First-principles data

HSE06 hybrid DFT gives CuInSiSe4 (I-4) an average volume per atom of 25.5 Å^3/atom.
DFT (PBEsol) predicts that ZrMo2Si6 (C222) has an average volume per atom of 14.2 Å^3/atom.
r2SCAN meta-GGA gives InGa2AsSb2 (I-4m2) an average volume per atom of 28.7 Å^3/atom.
SevenNet-0 (machine-learned potential) predicts that Heusler TiCo2Al (Fm-3m) has an average volume per atom of 12.4 Å^3/atom.
EAM (force field) gives Ta2Pt (I4/mmm) (remark: doubtful: it relaxed to a cell whose proportions differ from the given one's by over 8%) an average volume per atom of 16.8 Å^3/atom.
DFT-LDA gives Nb2FeMn (Fm-3m) an average volume per atom of 13.5 Å^3/atom.
DFT (PBEsol) predicts that MgZnO2 (P3m1) has an average volume per atom of 11.9 Å^3/atom.
AM05 gives ScZrRh2 (Fm-3m) an average volume per atom of 16.8 Å^3/atom.